First-principles data

We ran r2SCAN+rVV10 on tetragonal Cu<sub>2</sub>BeGeTe<sub>4</sub> [I-4] and found that its formation energy is -0.19 eV per atom.
When HoCu2Si2 [I4/mmm] is calculated with r2SCAN, the density is 7.52 g/cm³, the energy above competing phases is -112 meV/atom and the states at Fermi level is 0.22 per eV per atom.